Calculated properties

InAlPAs (P3m1), +1.5% uniaxial strain along [11-20]; PBEsol; calculated energy gap: 0.50 eV
In3P2As (C2221); HSE06; calculated energy gap: 0.87 eV
ordered MoS0.5SeTe0.5 (Pm), -1% uniaxial strain along [010]; HSE06@PBE; calculated energy gap: 1.10 eV
Na6NBi (P-6m2); rSCAN; calculated energy gap: 0.00 eV